First-principles data

Ga2 In3 Sb5 (Cm, monoclinic), neutral V<sub>Sb</sub> (next to 1 Ga and 3 In), pure-element reservoirs, 30-atom supercell / PBEsol / formation enthalpy 2.2 eV
Co1 Ni2 Y3 (P4/mmm, tetragonal), neutral V<sub>Co</sub>, pure-element reservoirs, 24-atom supercell / r²SCAN (remark: doubtful: it includes the strain energy of another functional's geometry) / formation enthalpy 0.6 eV
C2 S2 Sc3 Y1 (P3m1, trigonal), neutral C<sub>S</sub> (next to 6 Sc), pure-element reservoirs, 32-atom supercell / r2SCAN+rVV10 / formation enthalpy 6.6 eV
Ba3 Mg2 Zn1 (P4/mmm, tetragonal), neutral Zn<sub>i</sub>, pure-element reservoirs, 24-atom supercell / PET-OMat-S (machine-learned potential) / formation enthalpy 0.5 eV